compound; space group; theory; result
Zn2InGa9; I4_1/amd; r2SCAN; "interband ε2 (0.5 eV) 276; interband ε2 (0.75 eV) 169; interband ε2 (1 eV) 119; interband ε2 (1.25 eV) 82; interband ε2 (1.5 eV) 59; interband ε2 (2 eV) 29"
NaBeAs; P6_3/mmc; r2SCAN; "hole mass (in the ab plane) 0.35 m_e; hole mass (along c) 6.2 m_e"
Fr2ScF5; P4/mmm; r2SCAN shifted to the HSE06 gap + SOC; "refractive index at 589 nm (across c) 1.51; refractive index at 589 nm (along c) 1.50"
GeVTe3; R-3; r2SCAN+rVV10; volume 28 Å³ per atom